First-principles data

S (space group P3221), at 1 GPa | rev-vdW-DF2 | electron effective mass 0.52 m_e
rhombohedral PbNiC2O6 (space group No. 166), at 7.5 GPa | GGA-PBEsol (remark: doubtful: two programs disagree under PBEsol) | electron effective mass 1.47 m_e
monoclinic TaOBr2I (space group No. 12) | rev-vdW-DF2 (remark: doubtful) | electron effective mass 2.57 m_e
Cd5S3Se2 (space group Cm) | r²SCAN | electron effective mass 0.12 m_e